[hybrid DFT (HSE06)] CaCu₂P₂ (space group I4/mmm, #139), point defect V_Ca⁰, supercell of 25 atoms: electronic density of states near the Fermi level (within about 0.4 eV) = 0.133 states/eV per atom